Calculated properties

## In₂Sc₃YN₆ (space group C2, No. 5), point defect V(Sc)⁰ (site 2 of 3), 36-atom host supercell, chemical potentials taken from the elemental phases
DFT-PBEsol results
E_form: 9.17 eV

## MnGe2 (space group Fmmm)
DFT (LDA) results
mean atomic volume: 13.1 Å^3/atom

## In₃PSb₂ (space group P-3m1, No. 164), point defect Sb(P)⁰, 24-atom host supercell
DFT-HSE06 results
electronic density of states near the Fermi level (within about 0.4 eV): 0.418 states/eV per atom

## Sn₉Y₂Sr (space group P4/mmm, No. 123)
DFT-HSE06 results
electronic density of states near the Fermi level (within about 0.4 eV): 0.412 states/eV per atom

## MgCa₄SrO₆ (space group C2/m, No. 12)
DFT-PBEsol results
harmonic mean of the directional hole effective masses: 0.832 m_e
energy of mixing ΔE_mix (reference states: SrCa₅O₆ and SrMg₅O₆, both in space group C2/m): 33.20 meV per atom

## YNb2Ru3 (space group P4/mmm), (110) surface, 6.7 Å film
DFT-PBEsol results
E_vac − EF: 4.13 eV

## AlCo₇ (space group Fm-3m, No. 225), point defect Al(Co)⁰ (next to 12 Co), 32-atom simulation cell, Al-rich chemical potentials
DFT-HSE06 results
remark: doubtful: it includes the strain energy of another functional's geometry
E_form: -1.47 eV

## CaGa4O7 (space group C2/c), C substituting for O (site 2 of 4), 3.57% C
DFT-r2SCAN results
net spin magnetic moment per cell: 2 μ_B
highest spin magnetic moment among all atomic sites: 1.100 μ_B

## Hf₂PbBaO₆ (space group Amm2, No. 38), point defect V(Hf)⁰, 40-atom host supercell
DFT-r2SCAN results
mean outward displacement of first-shell atoms from the defect site: 0.116 Å
largest displacement of a host atom: 1.089 Å

## In10Sn4Bi (space group I4/m), neutral In vacancy (10-fold site), 30-atom cell, from the pure elements
PET-OMAD-S (machine-learned potential) results
E_form: 0.26 eV

## Mg₂SrF₆ (space group P-31m, No. 162), point defect Cu(Mg), site fraction 1/6
DD-r²SCANH results
calculated max. energy gap near EF: 11.36 eV
calculated highest occupied to lowest unoccupied eigenvalue gap: 11.36 eV
net spin magnetic moment per cell: 1 μ_B
highest spin magnetic moment among all atomic sites: 0.907 μ_B

## Al₄Cu₂Co (space group Cm, No. 8)
DFT (LDA) results
electronic density of states near the Fermi level (within about 0.2 eV): 0.364 states/eV per atom